Calculated properties

Compound & Space group & Theory & Result \\
\hline
C12H24N2O2 & P21/c & r2SCAN+rVV10 & hole effective mass at 4 degrees from the crystallographic c direction 7.9 m_0; hole eff. mass (b direction) 14 m_0; valence-band hole effective mass at an angle of 4° to the reciprocal axis a* 42 m_0 \\
C2H12Br4HgN6 & C2/c & r2SCAN+rVV10 & hole eff. mass (b direction) 3.6 m_0; hole effective mass mh* at 12° from [100] 4.8 m_0; hole effective mass at 12° from the normal to the ab plane 9.3 m_0 \\
Na2LiMgH5 & Cmc21 & r2SCAN meta-GGA & mh* along a 1.1 m_0; hole effective mass along c 1.3 m_0; hole eff. mass (b direction) 5.5 m_0 \\
Rb2NaMnF6 & I4/mmm & r2SCAN+U & ab-plane hole mass 16 m_0; hole effective mass along c 6.4 m_0 \\
K3ThCl7 & Cm & r2SCAN+rVV10 & mh* along a 2.1 m_0; hole eff. mass (b direction) 2.5 m_0; hole effective mass perpendicular to the ab plane 16 m_0 \\
Pm2NpN4 & Pbam & r2SCAN meta-GGA & mh* along a 5.2 m_0; hole eff. mass (b direction) 6.1 m_0 \\
Rb4Hg3Cl10 & I4/mmm & r2SCAN+rVV10 & ab-plane hole mass 0.50 m_0 \\
CsCeNiS3 & Cmcm & r2SCAN+rVV10 & mh* along a 3.5 m_0; hole effective mass along c 12 m_0 \\